Q: What does rVV10 give for C2H8FN4O4P (Cc) (at 4.5 GPa) (remark: doubtful: the cell isn't fully relaxed; without LO-TO splitting)?
A: The highest optical phonon frequency at Γ is 3542 cm⁻¹.

Task: estimate the HSE06 result for InBr$_2$I (P6$_3$/mmc, hexagonal) (remark: doubtful: two programs disagree under PBEsol).
Answer: computed energy band gap 2.3 eV

Task: estimate the EAM (force field) result for Zr$_4$CuNi (I422, tetragonal).
Answer: mean atomic volume 18 Å³ per atom

Task: estimate the r2SCAN result for Fe3CoSi4 (R3) (+3.6% biaxial strain in the (0001) plane).
Answer: DOS near E$_F$ (about ±0.2 eV) 0.478 states/eV per atom, spin polarization around the Fermi energy -45.53 % and maximum site-projected spin moment 1.347 μ_B

Q: What does r2SCAN give for ZnGa2O4 (Cmcm)?
A: The mean atomic volume is 10 Å³ per atom.

Task: estimate the r2SCAN result for B$_3$Al$_5$As$_3$P$_5$ (R3m, rhombohedral).
Answer: mean atomic volume 18 Å³ per atom

Q: What does HISS+SOC give for PdNi$_2$InSb (P3m1, trigonal) (+1% biaxial strain in the (0001) plane)?
A: The computed energy band gap is 0.0 eV.

Q: What does vdW-DF-cx give for BaCu$_2$S$_2$ (I4/mmm, tetragonal)?
A: The computed energy band gap is 0.4 eV.
In the lab, BaCu2S2 (phase not stated) shows a band gap of 2.3 eV.

Q: What does PBE0 give for C$_3$S$_2$ (Cmce, orthorhombic)?
A: The computed minimum direct band gap is 3.624 eV.

Q: What does PBEsol give for LaScO (P4/nmm, tetragonal) (on the lattice of LaAlO)?
A: The K$_0$ is 75 GPa.

Q: What does PET-OMat-S (machine-learned potential) give for Pb$_2$Sn$_2$HgS$_5$ (Cm, monoclinic)?
A: The min. optical phonon freq. at Γ (imag. as negative) is 24.97 cm⁻¹.

Task: estimate the MACE-MPA-0 (machine-learned potential) result for Sr2CuO2ClBr (I4mm) (remark: without LO-TO splitting).
Answer: highest optical phonon frequency at Γ 479 cm⁻¹

Q: What does HSE06 give for K$_2$ZrBr$_5$Cl (I4mm, tetragonal)?
A: The E$_{form}$ is -1.9 eV/atom.

Task: estimate the r2SCAN+rVV10 result for Cu$_2$CdSnO$_4$ (C2, monoclinic).
Answer: maximum site-projected spin moment 0.570 μ_B

Task: estimate the r2SCAN result for KNaNpCl$_6$ (Cm, monoclinic) (remark: doubtful).
Answer: orientationally averaged effective hole mass (harmonic average) 8.655 m0

Q: What does PBEsol+SOC give for CmO$_2$ (Fm-3m, cubic) (-1.5% biaxial strain in the (111) plane) (remark: doubtful)?
A: The DOS near E$_F$ (about ±0.2 eV) is 0.574 states/eV per atom.